First-principles data

[LAK on r2SCAN geometries] amorphous InGaZnO4, Zn atom (with a share of the trapped electrons; neighbours O at 2.05, 2.07 and 2.09 Å; nearest metal Ga at 2.49 Å; 3.54 Å from the defect) at an O vacancy (charge 0; the missing O was bonded to 2 Ga and 1 Zn; nearest metals Ga at 2.3 Å, Zn at 2.7 Å, Ga at 3.1 Å, Ga at 3.2 Å and Zn at 3.5 Å) (remark: such values missed their lab check; a learned potential made the glass; includes a lasting rearrangement of the glass; the sign means little, as η is near 1): QCC C_Q for Zn-67 = -21.3 MHz, asymmetry parameter η of the electric field gradient tensor = 0.95